First-principles data

Within DD-PBE0 on HSE06 geometries, a Si_i center in zinc-blende Si0.5Ge0.5 (an ordered alloy, charge +1, spin 1/2, about C1 symmetry, nucleus: Si with 5 Ge at 2.37 to 2.69 Å, 4.88 Å from the atom with the most spin) (remark: this charge is never the stable one; sensitive to the k-mesh) is found to have a N↑ − N↓ in the atom's Voronoi cell of 0.043 electrons.
The etch reaction MgO(s) + 2 CH3COOH(g) → Mg(CH3COO)2(g) + H2O(g) of solid MgO [Fm-3m] was studied in ωB97M-V//r²SCAN+rVV10 (remark: only r2SCAN+rVV10 has a lab check's verdict), where its net reaction energy per atom removed equals 1.00 eV.
The reaction O-H* + Ru(EtCp)(dmpd) → O-Ru(EtCp)* + Hdmpd (Ru(EtCp)(dmpd) = (2,4-dimethylpentadienyl)(ethylcyclopentadienyl)ruthenium) at a full inhibitor layer of trimethoxy(propyl)silane (bound by Si(nPr)(OMe)3 + H* → SiC5H13O2* + CH4O; 2.8 per nm²), less one molecule per cell, on amorphous SiO2 with 4.1 OH per nm² (1.45 nm² cell, gas at 10 Pa) was studied in transition-state theory on rev-vdW-DF2//r²SCAN+rVV10 (remark: not checked against measurements; one patch of a glass that a learned potential made; the slab has a lower form; with estimated vibrations), where its log10 of the net rate per site in s⁻¹ at 150 °C, ignoring competing reactions equals -13.8, its log10 of the net rate per site in s⁻¹ at 250 °C, ignoring competing reactions equals -10.2 and its log10 of the net rate per site in s⁻¹ at 350 °C, ignoring competing reactions equals -7.8.
the gas-phase ion-pair formation e⁻ + GeH3(NHMe) → GeH2(NHMe)⁺ + H⁻ + e⁻ was studied in r²SCAN-D4//ωB97X-D3(BJ) (remark: not checked against measurements), where its thermodynamic energy threshold E_thr at 0 K equals 9.27 eV.